Computed values

Calculations on KRbH₂F₄ (I422) with r²SCAN (remark: without LO-TO splitting) yield a highest-frequency Γ mode without LO–TO splitting of 1367 cm-1.

Calculations on Ga2AlBN4 (P-42m) (-0.75% biaxial strain in the (001) plane) with PBEsol (remark: without LO-TO splitting) yield a highest-frequency Γ mode without LO–TO splitting of 759 cm-1.